{"formula": "K2InAlF8", "sg": "P1", "xc": "r2SCAN, of the electrons alone, at long wavelengths", "refractive index": 1.396, "birefringence δ": 0.011}
{"formula": "CsBaF3", "sg": "Cmcm", "xc": "r2SCAN, of the electrons alone, at long wavelengths", "refractive index": 1.483, "birefringence δ": 0.027}
{"formula": "CsTlCO3", "sg": "P3m1", "xc": "r2SCAN, of the electrons alone, at long wavelengths", "refractive index": 1.771, "birefringence δ": 0.224}
{"formula": "NaAsF₆ (sodium hexafluoroarsenate)", "sg": "Cm", "xc": "r2SCAN, of the electrons alone, at long wavelengths", "refractive index": 1.315, "birefringence δ": 0.011}
{"formula": "SrRe₂O₈ (strontium perrhenate)", "sg": "P4/nbm", "xc": "r2SCAN, of the electrons alone, at long wavelengths", "refractive index": 1.539, "birefringence δ": 0.003}
{"formula": "Mg2 Se3 Sr1", "sg": "Cmc2₁", "xc": "r2SCAN, of the electrons alone, at long wavelengths", "refractive index": 2.027, "birefringence δ": 0.049}
{"formula": "Cu1 Te2 Y1", "sg": "P3m1", "xc": "r2SCAN, of the electrons alone", "refractive index": 3.250, "birefringence δ": 0.036}
{"formula": "Li2CaSiO4", "sg": "Pmc21", "xc": "r2SCAN, of the electrons alone, at long wavelengths", "refractive index": 1.689, "birefringence δ": 0.001}
{"formula": "Ca3 In2 P4", "sg": "Pnnm", "xc": "r2SCAN, of the electrons alone, at long wavelengths", "refractive index": 2.983, "birefringence δ": 0.093}
{"formula": "RaSrHf2O6", "sg": "Cmcm", "xc": "PBEsol, of the electrons alone, at long wavelengths", "refractive index": 2.162, "birefringence δ": 0.014}
{"formula": "Lu1 O4 Pa1", "sg": "R3̄m", "xc": "r2SCAN, of the electrons alone, at long wavelengths", "refractive index": 2.230, "birefringence δ": 0.054}
{"formula": "α-BaHf(PO₄)₂", "xc": "r2SCAN, of the electrons alone, at long wavelengths", "refractive index": 1.681, "birefringence δ": 0.022}
{"formula": "Au2 P2 Th1", "sg": "P3̄m1", "xc": "r2SCAN, of the electrons alone, at long wavelengths", "refractive index": 4.980, "birefringence δ": 0.700}
{"formula": "Ti3O2S4", "sg": "C2/m", "xc": "r2SCAN, of the electrons alone, at long wavelengths", "refractive index": 3.176, "birefringence δ": 1.474}
{"formula": "Au1 Tl1 Zr1", "sg": "F4̄3m", "xc": "r2SCAN, of the electrons alone", "refractive index": 4.796, "birefringence δ": 0.000}
{"formula": "orthorhombic ZnGeN2", "sg": "Pna21", "xc": "r2SCAN, of the electrons alone, at long wavelengths", "refractive index": 2.350, "birefringence δ": 0.031, "expt.": "ZnGeN2 (Pna21): refractive index 2.34 (film, at 632.8 nm, in the basal plane, TM guided mode, assumed to be n_y)"}
{"formula": "Bi1 F1 O3 Te1", "sg": "P2₁", "xc": "r2SCAN, of the electrons alone, at long wavelengths", "refractive index": 2.124, "birefringence δ": 0.075}
{"formula": "Ge1 In1 N3 Zn1", "sg": "P2₁", "xc": "r2SCAN, of the electrons alone, at long wavelengths", "refractive index": 2.520, "birefringence δ": 0.039}
{"formula": "Bi1 Ca1 Cl1 O2", "sg": "P2₁/m", "xc": "r2SCAN, of the electrons alone, at long wavelengths", "refractive index": 1.944, "birefringence δ": 0.150}
{"formula": "Tb2Mg3Si3O12", "sg": "Iba2", "xc": "r2SCAN, of the electrons alone, at long wavelengths", "refractive index": 1.784, "birefringence δ": 0.020}
{"formula": "InAlN2", "sg": "Pmc21", "xc": "r2SCAN, of the electrons alone, at long wavelengths", "refractive index": 2.346, "birefringence δ": 0.056}
{"formula": "B2 Na4 O5", "sg": "C2/c", "xc": "r2SCAN, of the electrons alone, at long wavelengths", "refractive index": 1.534, "birefringence δ": 0.053}
{"formula": "TeO2", "sg": "P21/c", "xc": "PBEsol, of the electrons alone", "refractive index": 2.348, "birefringence δ": 0.331, "expt.": "TeO2 (phase not stated): refractive index 2.26 (single crystal, at 630 nm, anomalous Bragg diffraction geometry); TeO2 (tellurite, Pbca): size of the birefringence 0.35 (single crystal, at 671 nm)"}
{"formula": "low-temperature monoclinic barium bismuthate", "sg": "P2₁/c", "xc": "r2SCAN, of the electrons alone, at long wavelengths", "refractive index": 2.898, "birefringence δ": 0.110}
{"formula": "LiZnI7", "sg": "P1", "xc": "r2SCAN, of the electrons alone", "refractive index": 2.215}
{"formula": "Bi2SnS4", "sg": "R-3m", "xc": "r2SCAN, of the electrons alone, at long wavelengths", "refractive index": 3.612, "birefringence δ": 1.088}
{"formula": "Mg4V3O10(AsO4)", "sg": "Cm", "xc": "r2SCAN, of the electrons alone, at long wavelengths", "refractive index": 1.928, "birefringence δ": 0.163}
{"formula": "ZrV₂O₇ (zirconium vanadate)", "sg": "R3̄m", "xc": "HSE06, of the electrons alone, at long wavelengths", "refractive index": 1.807, "birefringence δ": 0.018}
{"formula": "orthorhombic perovskite calcium zirconium oxide", "xc": "PBEsol, of the electrons alone, at long wavelengths", "refractive index": 2.163, "birefringence δ": 0.024, "expt.": "refractive index 2.05 (orthorhombic perovskite, at 589 nm, least principal value)"}
{"formula": "Cu2 Pb1 Sn1 Te3", "sg": "Pnma", "xc": "r2SCAN, of the electrons alone, at long wavelengths", "refractive index": 4.583, "birefringence δ": 0.802}
{"formula": "CuBr (cuprous bromide)", "sg": "P4/nmm", "xc": "r2SCAN, of the electrons alone, at long wavelengths", "refractive index": 2.086, "birefringence δ": 0.185, "expt.": "CuBr (F-43m): refractive index 2.102 (at 632.8 nm)"}
{"formula": "Rb3TeO4F", "sg": "P-43m", "xc": "r2SCAN, of the electrons alone, at long wavelengths", "refractive index": 1.523, "birefringence δ": 0.000}